First-principles data

β-Ga2O3 in C2/m, In on Ga's site next to a vacancy of Ga by r²SCAN (remark: In_Ga–v_Ga(+1) can rearrange into a lower defect; In_Ga–v_Ga can rearrange into a lower defect; the host may rearrange around In_Ga–v_Ga(+1); v_Ga(+1) can rearrange into a lower defect; the host may rearrange around v_Ga(+1); v_Ga can rearrange into a lower defect) → binding energy (positive if they attract) (In_Ga(0) + v_Ga(+1) → In_Ga–v_Ga(+1)) -0.51 eV
low quartz (silicon(IV) oxide), Zr-Li pair (Zr_Si–Li_i) by r²SCAN → transition level above valence band (+1/0) 5.27 eV
Cd2SnSiAs4 in #82, (001)-oriented surface, outermost layer a half layer of CdSn, subsurface 2 As, from the bulk band edges by HSE → ionization potential 4.93 eV
Si0.933Tc0.067C in #216, chemically disordered alloy by r²SCAN → mean sizes of spin moments in atomic spheres (Tc) 0.62 μB